First-principles data

fergusonite lutetium niobate (space group C2/c, No. 15) / rev-vdW-DF2 (remark: doubtful: it includes the strain energy of another functional's geometry) / heat of formation -3.27 eV per atom
tetragonal Co2Pb2Sr (space group I4/mmm, No. 139) / SevenNet-0 (machine-learned potential) (remark: doubtful: it relaxed to a cell whose proportions differ from the given one's by over 8%) / heat of formation 0.17 eV per atom